Computed values

| crystal | case | theory | remark | average transverse effective charge Z*T of Gd [e] | average transverse effective charge Z*T of Zr [e] | average transverse effective charge Z*T of O [e] |
|---|---|---|---|---|---|---|
| Gd-doped polar orthorhombic ZrO₂ (Pca2₁) with Gd on 12.5% of cation sites and charge-compensating vacancies on 3.12% of O sites | (111) film, 0% biaxial strain, one Zr₂₈Gd₄O₆₂ SQS | r²SCAN+rVV10 | a more distorted form of the stress-free polar phase is lower | 4.05 | 5.30 | -2.65 |